crystal  symmetry  functional  interband ε2 (3 eV)  interband ε2 (5 eV)
F1 La6 P5  C2/m  r²SCAN+rVV10  5.9  6.3